First-principles data

Task: estimate the DFT-LDA result for V2SnO6 (P-31m) (AFM, alternating (11-20) planes) (remark: doubtful: it includes the strain energy of another functional's geometry).
Answer: energy relative to the ferromagnetic start -35.30 meV per V atom

Task: estimate the DFT (PBEsol) result for VIn3O6 (R3) (without spin polarization) (remark: doubtful).
Answer: energy relative to the ferromagnetic start 415.7 meV per V atom

Q: What does DFT (r2SCAN) give for TiAl3-type VPt3 (AFM, alternating (001) planes) (remark: doubtful: it includes the strain energy of another functional's geometry)?
A: The energy relative to the ferromagnetic start is 2.17 meV per V atom.

Task: estimate the BEEF-vdW result for In2VF6 (C2/m) (without spin polarization) (remark: doubtful: it includes the strain energy of another functional's geometry).
Answer: energy relative to the ferromagnetic start 403.7 meV per V atom

Q: What does DFT (r2SCAN) give for Zr2VAl3 (R-3m) (AFM, alternating (10-10) planes) (remark: doubtful: it includes the strain energy of another functional's geometry)?
A: The energy relative to the ferromagnetic start is -40.55 meV per V atom.

Q: What does DFT-LDA give for V2Pt2Se5Te3 (P3m1) (AFM, alternating (0001) planes) (remark: doubtful: it includes the strain energy of another functional's geometry)?
A: The energy relative to the ferromagnetic start is 0.16 meV per V atom.

Q: What does DFT-LDA give for InZnVF6 (P312) (without spin polarization)?
A: The energy relative to the ferromagnetic start is 850.5 meV per V atom.

Task: estimate the DFT (r2SCAN) result for ZnVAlO4 (Imma) (AFM, alternating (110) planes) (remark: doubtful).
Answer: energy relative to the ferromagnetic start 191.3 meV per V atom

Task: estimate the DFT-LDA result for V3Se2Te4 (P3m1) (without spin polarization) (remark: doubtful: it includes the strain energy of another functional's geometry).
Answer: energy relative to the ferromagnetic start -34.03 meV per V atom

Q: What does DFT (r2SCAN) give for stibivanite-2M (Sb2VO5) (without spin polarization)?
A: The energy relative to the ferromagnetic start is 475.2 meV per V atom.

Q: What does DFT (r2SCAN) give for VTeS (P2/m) (AFM, alternating (010) planes) (remark: doubtful: it includes the strain energy of another functional's geometry)?
A: The energy relative to the ferromagnetic start is 8.76 meV per V atom.

Q: What does mBEEF give for VSnPtSe6 (Cm) (without spin polarization) (remark: doubtful: it includes the strain energy of another functional's geometry)?
A: The energy relative to the ferromagnetic start is 599.0 meV per V atom.